First-principles data

| compound | symmetry | method | remark | ΔHf [eV per atom] |
|---|---|---|---|---|
| Ag7P | Fm-3m | PBEsol | - | 0.10 |
| Pb2Hg3Te5 | I-4m2 | r2SCAN | - | -0.19 |
| Sc2HfN | Immm | r²SCAN+SOC | - | -1.02 |
| Rb2MnPbS4 | I-42m | r²SCAN+rVV10 | not the ground state; doubtful: it includes the strain energy of another functional's geometry | -1.01 |
| IrRhPt4Al6 | I4/mmm | r2SCAN | - | -1.03 |
| CdTlAsSe | R3m | LDA | - | -0.18 |
| bismuth oxytelluride (Bi2O2Te) | I4/mmm | LDA | - | -1.14 |
| Hg2SSe | I-42d | N12 | - | -0.13 |